First-principles data

Crystal; Space group; System; experiment; Theory; Result
KAsSeO6; P312; (11-20) surface, 9.7 Å film; -; HSE06 hybrid DFT; surface energy σ 0.47 J/m2
BaAgInP2; C2/m; (100)-oriented surface, slab thickness = 12.9 Å; -; r²SCAN+D4; conduction band minimum below the vacuum level 3.09 eV
Sc4Ir2PdZn; R-3m; neutral Zn vacancy, 32-atom cell; -; r²SCAN+SOC; mean density of states in a window of roughly ±0.4 eV centred on EF 0.500 states/eV per atom
TiIr2Al; I4/mmm; -; -; optB88-vdW; mean density of states in a window of roughly ±0.4 eV centred on EF 0.284 states/eV per atom
BaMoFeP2; I-4m2; (100) surface, 7.7 Å film; -; DFT (PBEsol); surface energy σ 1.49 J/m2
cubic Zr3N4; -; -; "band gap 1.6 eV (cubic Th3P4 type, direct; spectroscopy combined with theory, soft X-ray spectroscopy)"; DFT-LDA; "calculated largest energy gap near the Fermi level 0.606 eV; calculated energy of the lowest unoccupied state relative to the highest occupied state 0.606 eV"
AgInSn3; C2/m; (001)-oriented surface, slab thickness = 11.6 Å; -; r2SCAN meta-GGA; surface energy σ 0.41 J/m2
AuGa; Pnma; Al_Ga, 1 in every 16 substituted; -; GAM; mean density of states in a window of roughly ±0.4 eV centred on EF 0.273 states/eV per atom